Computed values

We ran r²SCAN on NiIr2 [P-3m1] and found that its volume-normalised absorption cross-section of a small spherical particle in water over 400–700 nm is 9.0 μm²/μm³ and its volume-normalised absorption cross-section of a small spherical particle in water over 700–1350 nm is 1.7 μm²/μm³.

We ran r²SCAN on Ba5Ag4In [P4/mmm] and found that its volume-normalised absorption cross-section of a small spherical particle in water over 400–700 nm is 24 μm²/μm³ and its volume-normalised absorption cross-section of a small spherical particle in water over 700–1350 nm is 14 μm²/μm³.

When Sc₄Pd₇Ge₆ [Im-3m] is calculated with r²SCAN, the volume-normalised absorption cross-section of a small spherical particle in water over 400–700 nm is 18 μm²/μm³ and the volume-normalised absorption cross-section of a small spherical particle in water over 700–1350 nm is 5.0 μm²/μm³.

We ran r²SCAN on ZnAl₃ [R-3m] and found that its volume-normalised absorption cross-section of a small spherical particle in water over 400–700 nm is 3.3 μm²/μm³ and its volume-normalised absorption cross-section of a small spherical particle in water over 700–1350 nm is 0.90 μm²/μm³.

We ran r²SCAN on Tb₄Ni₁₃C₄ [Cmmm] and found that its volume-normalised absorption cross-section of a small spherical particle in water over 400–700 nm is 17 μm²/μm³ and its volume-normalised absorption cross-section of a small spherical particle in water over 700–1350 nm is 5.7 μm²/μm³.

When Cu4Au3Ge [P4/mmm] is calculated with r²SCAN, the volume-normalised absorption cross-section of a small spherical particle in water over 400–700 nm is 21 μm²/μm³ and the volume-normalised absorption cross-section of a small spherical particle in water over 700–1350 nm is 2.0 μm²/μm³.

When Ba2IrPd3Sb4 [P-4m2] is calculated with r²SCAN, the volume-normalised absorption cross-section of a small spherical particle in water over 400–700 nm is 25 μm²/μm³ and the volume-normalised absorption cross-section of a small spherical particle in water over 700–1350 nm is 7.6 μm²/μm³.

When Au9Zn4 [I4/m] is calculated with r²SCAN, the volume-normalised absorption cross-section of a small spherical particle in water over 400–700 nm is 25 μm²/μm³ and the volume-normalised absorption cross-section of a small spherical particle in water over 700–1350 nm is 1.5 μm²/μm³.